compound & space group & functional & result \\
\hline
barium lanthanum germanide (Ba$_3$La$_2$Ge$_4$) & #14 & r2SCAN & average QTAIM atomic volume of Ba 29.8 Å^3; average QTAIM atomic volume of La 26.9 Å^3; average QTAIM atomic volume of Ge 37.3 Å^3 \\
neptunium vanadium fluoride (NpVF$_6$) & #225 & r²SCAN+U & effective valence band density of states (300 K) 3.4e+21 cm^-3; energy separation to the next valence band of the same spin 0.00 eV \\
rubidium cerium bismuth selenide (Rb$_2$CeBiSe$_4$) & #10 & r²SCAN+rVV10 & electron effective mass for density of states calculations 0.60 m_e; effective density of states in the conduction band at 300 K 1.2e+19 cm^-3; separation between the lowest conduction band and the next one of the same spin 0.02 eV; hole density-of-states effective mass 17 m_e; effective valence band density of states (300 K) 1.7e+21 cm^-3; energy separation to the next valence band of the same spin 1.45 eV \\
Ti4CAs2N & P-3m1 & r2SCAN & shear modulus G 101 GPa; Young's modulus of elasticity 258 GPa; Poisson coefficient 0.27; density 5.85 g/cm^3; bulk modulus under hydrostatic loading 186 GPa; universal anisotropy index (5G_V/G$_R$ + K$_V$/K$_R$ − 6) 0.82 \\
Cm$_2$Tc$_2$O$_7$ & #227 & r²SCAN shifted to the HSE06 gap & optical absorption edge at 10 μm⁻¹ (direct transitions only) 3.22 eV; direct absorption coefficient at 589 nm 0.00 per μm; photovoltaic efficiency limit of a 0.5 μm film from direct optical transitions 4.4 % \\
Ti$_2$WCo intermetallic & #123 & r2SCAN & titanium 3d occupation number per atom 2.9; centroid of the occupied Ti 3d PDOS (E$_F$ = 0) -1.85 eV; tungsten 5d occupation number per atom 5.2; centroid of the occupied W 5d PDOS (E$_F$ = 0) -1.97 eV; cobalt 3d occupation number per atom 7.8; centroid of the occupied Co 3d PDOS (E$_F$ = 0) -2.26 eV \\
PbCu(SO$_4$)(OH)$_2$ & #11 & r²SCAN+U+rVV10 & zz component of the S electric-field-gradient tensor in its principal axis system -1.04 ×10²¹ V/m²; S-site field-gradient asymmetry parameter 0.47; abs(C$_Q$) for S 1.75 MHz; maximum sulfur nuclear quadrupole resonance (NQR) frequency 0.906 MHz \\
ordered Ba$_{0.25}$Sr$_{0.25}$Ca$_{0.5}$ & #63 & r2SCAN & zz component of the Ba electric-field-gradient tensor in its principal axis system -1.18 ×10²¹ V/m²; Ba-site field-gradient asymmetry parameter 0.82; abs(C$_Q$) for Ba 6.72 MHz; maximum barium nuclear quadrupole resonance (NQR) frequency 3.72 MHz; zz component of the Sr electric-field-gradient tensor in its principal axis system 0.88 ×10²¹ V/m²; Sr-site field-gradient asymmetry parameter 0.22 \\
CsK2PdO2 & Pnnm & r²SCAN+rVV10 & enthalpy of formation -1.05 eV atom⁻¹ \\
cesium lead protactinium sulfide (Cs$_2$Pb$_2$PaS$_6$) & #12 & r²SCAN+rVV10 & N(E$_F$) including spin-orbit coupling 0.48 per eV per atom \\
WAl$_5$ intermetallic & #182 & r2SCAN & Im ε$_{inter}$ at ħω = 3 eV 28; Im ε$_{inter}$ at ħω = 5 eV 16 \\
potassium barium actinium oxide (KBa$_2$AcO$_4$) & #10 & r2SCAN & distance to the convex hull 61 meV per atom; cohesive energy per atom 5.18 eV atom⁻¹; density 6.18 g/cm^3; SOC-corrected formation energy -2.706 eV atom⁻¹ \\
Rb$_3$ScSi$_2$O$_7$ & #194 & r2SCAN & energy offset between the first and second valence bands 0.00 eV \\
lithium cobalt bromide (LiCoBr$_3$) & #40 & HSE06 & calculated band gap 3.91 eV \\
MnPd5Au6 & Immm & r2SCAN & average volume per atom 16.2 Å^3/atom \\
BaSn(AsO$_4$)$_2$ & #12 & r2SCAN & shear modulus G 35.9 GPa; Young's modulus of elasticity 89.3 GPa; Poisson coefficient 0.25; density 4.86 g/cm^3; bulk modulus under hydrostatic loading 49.1 GPa; universal anisotropy index (5G_V/G$_R$ + K$_V$/K$_R$ − 6) 1.1 \\